Computed values

crystal & symmetry & system & theory & remark & result \\
\hline
orthorhombic FeSO$_{4}$ & No. 63 & - & DFT-r2SCAN & - & total magnetic moment per atom 0.67 μB/atom \\
orthorhombic Hg$_{7}$S$_{6}$Se & No. 44 & - & Stillinger-Weber (force field) & without LO-TO splitting & highest Γ-point phonon frequency 347 cm⁻¹ \\
rhombohedral SnP$_{3}$ & No. 166 & at p = 2 GPa & DFT-PBE & without LO-TO splitting & highest Γ-point phonon frequency 389 cm⁻¹ \\
tetragonal TiMoCoAu & No. 99 & under biaxial strain of +0.8% in the (001) plane & DFT-PBE & - & lattice strain perpendicular to the (001) planes -0.922 % \\
NiPtCu6 & Fm-3m & - & DFT-PBE & - & cell volume per atom 12.4 Å³/atom \\
rhombohedral AgNbP$_{2}$ & No. 166 & - & PET-OMat-S (machine-learned potential) & - & heat of formation -0.18 eV per atom \\
Mg3AlGaO6 & R3m & - & DFT-r2SCAN & doubtful: it includes the strain energy of another functional's geometry & heat of formation -2.75 eV per atom \\
trigonal SnBiBr & No. 156 & - & DFT-r2SCAN & doubtful & DOS within ~0.2 eV of E$_{F}$ 0.274 states/eV per atom \\